MgHfH4 (R-3m) | DFT-PBEsol | magnetization M: 0.00 μB per atom
PdAs3 (Im-3) | r²SCAN+rVV10 | ΔEf: -0.21 eV/atom
cobalt palladium arsenide CoPdAs (P4/nmm) | DFT (r2SCAN) | magnetization M: 0.00 μB per atom
K2PdP2 (Cmcm) | r²SCAN+rVV10 | ρ: 3.19 g cm⁻³ | energy above the convex hull of competing phases: -64 meV atom⁻¹ | cohesive energy: 3.30 eV/atom; vs measured: density = 3.142 g/cm³ (K2PdAs2 type, X-ray)
Hf2PdH2 (I4/mmm), compare: mixture | DFT (LDA) | volume in the local-density approximation: 11.84 Å³/atom | LDA formation energy: -0.657 eV/atom
Zr2N2Se (P63/mmc) | DFT (r2SCAN) | high-frequency dielectric constant: 9.35
SrY2Pt (P-6m2) | a learned potential, on a structure that the potential relaxed and DFT didn't | MLIP-relaxed volume (no DFT relaxation): 33.51 Å³/atom | E_f (MLIP energy and geometry, not DFT-relaxed): -0.437 eV/atom | machine-learned force field energy above the hull of competing phases (MLFF-optimised geometry, not optimised by DFT): 264 meV atom⁻¹
lead indium telluride Pb3InTe4 (Pm-3m) | r²SCAN+rVV10 | average volume per atom: 33.3 Å³/atom
BiGeNbO6 (P312) | r²SCAN+rVV10 | average volume per atom: 12.6 Å³/atom
SeBr2Cl2 (P2/c) | r²SCAN+rVV10 with independent particles and HSE06's gap, at 589 nm | double refraction at 589 nm (if that is longer than the direct-gap wavelength): 0.647 | sub-direct-gap refractive index n(589 nm): 2.75
cesium mercury fluoride Cs2HgF4 (I4/mmm) | DD-r²SCANH with spin-orbit coupling | difference between the lowest direct and fundamental band gaps (E_dir − Eg) in DD-r2SCANH: 1.51 eV
Li3Sr2Cl7 (C2/m) | DFT-PBEsol | ρ: 2.92 g cm⁻³